Formula	Symmetry	Method	Result
Sr₂Ca₃Ag₂	C2/m, monoclinic	r2SCAN meta-GGA	interband contribution to ε2 at 3 eV 2.1; interband contribution to ε2 at 5 eV 2.1
SrPd4Al8	I4/mmm	r2SCAN meta-GGA	interband contribution to ε2 at 0.5 eV 62; interband contribution to ε2 at 0.75 eV 39; interband contribution to ε2 at 1 eV 34; interband contribution to ε2 at 1.25 eV 37; interband contribution to ε2 at 1.5 eV 27; interband contribution to ε2 at 2 eV 16
Y₄GeSe₃	Cmmm, orthorhombic	r2SCAN meta-GGA	interband contribution to ε2 at 3 eV 6.1; interband contribution to ε2 at 5 eV 6.9
Sr2UNpN6	C2/m	r2SCAN meta-GGA	interband contribution to ε2 at 0.5 eV 8.8; interband contribution to ε2 at 0.75 eV 2.8; interband contribution to ε2 at 1 eV 0.65; interband contribution to ε2 at 1.25 eV 0.27; interband contribution to ε2 at 1.5 eV 1.9; interband contribution to ε2 at 2 eV 8.1
La₂Ru₂Al	Immm, orthorhombic	r2SCAN meta-GGA	interband contribution to ε2 at 3 eV 20; interband contribution to ε2 at 5 eV 6.5
CaZr₃N₄	P6₃/mmc, hexagonal	r2SCAN meta-GGA	interband contribution to ε2 at 3 eV 1.9; interband contribution to ε2 at 5 eV 5.0
LaMg10Zn2	Fmmm	r2SCAN meta-GGA	interband contribution to ε2 at 3 eV 8.5; interband contribution to ε2 at 5 eV 1.8
YCu6In6	Immm	r2SCAN meta-GGA	interband contribution to ε2 at 0.5 eV 67; interband contribution to ε2 at 0.75 eV 46; interband contribution to ε2 at 1 eV 38; interband contribution to ε2 at 1.25 eV 30; interband contribution to ε2 at 1.5 eV 27; interband contribution to ε2 at 2 eV 29